First-principles data

We ran MS-PBEl on Ti4Mo3 in C2/m and found that its calculated band gap is 0.0 eV. We ran DFT (PBEsol) on cubic Ti6Rh7Al16 in Fm-3m and found that its density of states within about 0.4 eV of the Fermi level is 0.557 states/eV per atom. We ran PET-OMAD-S (machine-learned potential) on orthorhombic YZn4In in Cmmm and found that its volume is 18 Å³ per atom. When Ti replacing Zr (Ti_Zr) in cubic FeZrF6 in Fm-3m (1 in 4) is calculated with DFT (r2SCAN) (remark: doubtful: the run may have ended in a false, metastable or unconverged electronic or spin state), the density of states within about 0.4 eV of the Fermi level is 0.401 states/eV per atom and the spin polarisation near the Fermi level is -99.97 %. When the tetragonal Cu8P (100) surface in I4/mmm (3.8 Å film) is calculated with vdW-DF2, the work function is 4.3 eV. We ran DFT (PBEsol) on rhombohedral Al7P4Sb3 in R3 and found that its shear modulus (Hill average) is 37.11 GPa, its Young's modulus (Hill average) is 94.62 GPa, its elastic constant C11 is 126.1 GPa, its elastic constant C12 is 45.34 GPa, its elastic constant C13 is 38.15 GPa and its elastic constant C33 is 135.3 GPa. We ran SCAN+rVV10 on the rhombohedral OsTlO3 (10-11) surface in R-3 (9.0 Å film) and found that its ionization potential is 4.0 eV. When the trigonal TaW4Mo (11-20) surface in P-3m1 (11.2 Å film) is calculated with hybrid DFT (HSE06), the density of states within about 0.2 eV of the Fermi level is 0.480 states/eV per atom. When Zn replacing Al (Zn_Al) (site 5 of 6) in trigonal Al6P5Sb in P3m1 (16.7% Zn) is calculated with DFT (PBEsol), the calculated widest gap near the Fermi level is 0.203 eV and the calculated gap between filled and empty levels is 0.000 eV. We ran hybrid DFT (HSE06) on the tetragonal Ta4NbMo5 (101) surface in P4/mmm (9.4 Å film) and found that its calculated band gap is 0.0 eV. We ran DFT (r2SCAN) on the rhombohedral InSnSb (11-20) surface in R3m (6.3 Å film) and found that its density of states within about 0.2 eV of the Fermi level is 0.149 states/eV per atom. When cubic Sr2FeRuO6 in Fm-3m is calculated with DFT (PBEsol), the density of states within about 0.4 eV of the Fermi level is 0.477 states/eV per atom, the spin polarisation near the Fermi level is 30.70 % and the largest spin moment on one atom is 2.884 μB.